DFT results

| formula | symmetry | case | theory | remark | result | lab value |
|---|---|---|---|---|---|---|
| Heusler Co2MnGa | Fm-3m | +2% biaxial strain in the (111) plane, other dimensions held | PBEsol | - | density of states within about 0.2 eV of the Fermi energy 0.614 states/eV per atom; avg. Fermi velocity vF 1.860 10⁵ m/s; near-EF spin polarization 67.55 %; max. atomic spin moment ms 2.711 μ_B; strain-induced change in total energy 14.41 meV/atom; avg. in-plane stress (+ = tension) 9.719 GPa | unstrained Co2MnGa (L21, Fm-3m): ordered moment 3 μB (for Mn) |
| WRh3 | Pm-3m | - | vdW-DF3-opt2 | - | density of states within about 0.2 eV of the Fermi energy 0.749 states/eV per atom; avg. Fermi velocity vF 3.833 10⁵ m/s; polycrystalline shear modulus in the Voigt-Reuss-Hill approximation 167.3 GPa; VRH-averaged elastic modulus E 423.9 GPa; elastic stiffness constant C11 476.7 GPa; elastic stiffness constant C12 216.8 GPa | - |
| LaAs2O4I | P4/mmm | - | LAK | - | density of states within about 0.2 eV of the Fermi energy 0.057 states/eV per atom | - |
| PbP | R3m | - | LDA | - | density of states within about 0.2 eV of the Fermi energy 0.291 states/eV per atom; avg. Fermi velocity vF 5.683 10⁵ m/s | - |
| ZrTiNi | P4/nmm | on the lattice of ZrTiPd | BLYP | - | density of states within about 0.2 eV of the Fermi energy 1.407 states/eV per atom | - |
| Pt3Rh | Pm-3m | on the lattice of Mn3Rh | LDA+SOC | - | density of states within about 0.2 eV of the Fermi energy 1.096 states/eV per atom | - |
| BaCaZn | I4mm | - | PBEsol | - | density of states within about 0.2 eV of the Fermi energy 0.935 states/eV per atom; avg. Fermi velocity vF 3.817 10⁵ m/s; polycrystalline shear modulus in the Voigt-Reuss-Hill approximation 13.91 GPa; VRH-averaged elastic modulus E 34.00 GPa; elastic stiffness constant C11 40.25 GPa; elastic stiffness constant C12 11.00 GPa | - |
| W3Ru | Pm-3n | - | LDA | - | density of states within about 0.2 eV of the Fermi energy 1.017 states/eV per atom | - |
| Heusler MnCo2Sn | - | +1.5% uniaxial strain along [110] | r2SCAN | - | density of states within about 0.2 eV of the Fermi energy 0.455 states/eV per atom; avg. Fermi velocity vF 4.705 10⁵ m/s; near-EF spin polarization 12.91 %; max. atomic spin moment ms 3.478 μ_B; strain-induced change in total energy 2.185 meV/atom; uniaxial stress (+ tensile, − compressive) 3.543 GPa | unstrained MnCo2Sn (L2_1, Fm-3m): ordered moment 4 μB (for Mn) |
| Fe2InB2 | Cmmm | - | PBEsol | not the ground state | density of states within about 0.2 eV of the Fermi energy 0.560 states/eV per atom; near-EF spin polarization -2.95 %; polycrystalline shear modulus in the Voigt-Reuss-Hill approximation 67.67 GPa; VRH-averaged elastic modulus E 181.4 GPa; max. atomic spin moment ms 1.018 μ_B; Poisson's ratio (Hill) 0.340 | - |
| RhP | Cmcm | - | LDA | - | density of states within about 0.2 eV of the Fermi energy 0.566 states/eV per atom; avg. Fermi velocity vF 3.740 10⁵ m/s | - |
| Zr4SbC2As | P-6m2 | - | HSE03 | doubtful: the average over energy may be far from the value at the Fermi level itself, and can even change the other way | density of states within about 0.2 eV of the Fermi energy 0.466 states/eV per atom | - |
| Ta2W2Mo | I4mm | +3% uniaxial strain along [100] | r²SCAN+SOC | - | density of states within about 0.2 eV of the Fermi energy 0.497 states/eV per atom | - |
| SrEuCu2As2 | P-3m1 | on the lattice of SrCaCu2As2 | PBEsol+SOC | - | density of states within about 0.2 eV of the Fermi energy 0.890 states/eV per atom; max. atomic spin moment ms 6.490 μ_B; largest orbital moment magnitude on any atom 0.414 μ_B | - |
| UNI | P4/nmm | - | vdW-DF2 | doubtful | density of states within about 0.2 eV of the Fermi energy 1.161 states/eV per atom; near-EF spin polarization 100 % | - |
| Ca6PtAg | Amm2 | - | rev-vdW-DF2 | - | density of states within about 0.2 eV of the Fermi energy 0.755 states/eV per atom | - |